Computed values

Calculations on decomposition of adsorbed CNH2 to adsorbed NH2 and adsorbed atomic carbon on Al-terminated NiAl(100) with optB88-vdW//rev-vdW-DF2 (remark: the same calculation in rev-vdW-DF2 missed its lab check) yield a reaction barrier measured from the adsorbed reactant of 0.41 eV.